DFT results

Q: What does r2SCAN with HSE06 band edges give for interstitial W (W_i) in ordered Hf0.5Zr0.5O2 [Cmmm] (optimal growth conditions for doping, W at 0 eV on a chemical-potential scale where the pure element is 0) (remark: a lower state may be missing; not checked against measurements)?
A: The charge-state -3 formation energy (EF at the VB maximum) is 19.82 eV and the charge-state -4 formation energy (EF at the VB maximum) is 24.46 eV.